PBE+D3(BJ) gives neutral hydrogen at an interstitial site in InAgCs2Br6 (I4/mmm, tetragonal) (pure-element reservoirs, 30-atom supercell) (remark: doubtful: it includes the strain energy of another functional's geometry) a defect formation enthalpy ΔHf of 0.80 eV.